orthorhombic BaSrCu3CmO7 (Pmm2) by DFT (r2SCAN) => Cm-site μ_spin magnitude (incl. SO coupling) 6.12 μ_B
trigonal Li3AmP2 (P-3m1) by DFT (r2SCAN) => Am spin moment magnitude (with SOC) 5.85 μ_B